Computed values

* ZrAgGe (space group P4/nmm): r²SCAN reflectance at 589 nm 47.23 %, refractive index at 589 nm 3.399, extinction coefficient at 589 nm 2.532, refractive index at 193 nm 1.695, extinction coefficient at 193 nm 2.386